α-quartz SiO2 [P3221], interstitial O next to interstitial O, in its lowest form at each charge
functional: HSEsol
remark: depends on the cell's size; not checked against measurements
pressure coefficient of the transition level's height above the valence band (0/-1): 1 meV/GPa
pressure coefficient of the transition level's depth below the conduction band (0/-1): 103 meV/GPa